r2SCAN molecular dynamics predicts that a primary As recoil in Al1 As1 (#216) (144-atom cell, T = 0 K, struck atom bound to 4 Al atoms, initial momentum tilted about 3° from [100] and 52° from the direction of a bonding partner, Al atom 4.3 Å forward along the recoil axis at a lateral offset of 1.9 Å) (remark: not checked against measurements; an atom ends near the limit at which its site counts as vacant) has a TDE for Frenkel pair production (PKA or any other atom) of 13.7 eV.